gas-phase dissociative ionization e⁻ + Ta(O)Me2 → TaMe2 + O⁺ + 2 e⁻ by CCSD(T)//ωB97X-D3(BJ) (remark: not checked against measurements; spin-contaminated) => thermodynamic energy threshold E_thr at 0 K 21.85 eV
gas-phase electron-impact dissociative ionization Ru(C6H6)(C4H6) + e⁻ → C6H6⁺ + Ru(C4H6) + 2e⁻, ligand: butadiene by r²SCAN-D4//ωB97X-D3(BJ) (remark: not checked against measurements) => thermodynamic energy threshold E_thr at 0 K 12.11 eV